Calculated properties

Formula  Space group  System  Theory  Result
LaPb2TaO6  I4/m  -  r2SCAN  electron band mass 0.36 m_0
Ta₃PdIr₂  P4/mmm, #123  -  MACE-MPA-0 (machine-learned potential)  lowest Γ-point phonon frequency excluding acoustic modes (imaginary reported as negative) 56.51 cm-1
L12 TiAl3  Pm-3m  +0.75% biaxial strain in the (001) plane  r2SCAN  reflectance at 589 nm 49.70 %; real refractive index (589 nm) 3.441; k (589 nm) 2.765; real refractive index (193 nm) 0.999; k (193 nm) 3.296
KLiZn₃O₄  Cm, #8  -  MACE-MPA-0+D3(BJ) (machine-learned potential)  ΔE_f -1.67 eV/atom